Task: estimate the DFT-PBEsol result for a two-dimensional structure of Bi$_{2}$SnSe$_{4}$.
Answer: calculated VBM–CBM gap 0.00 eV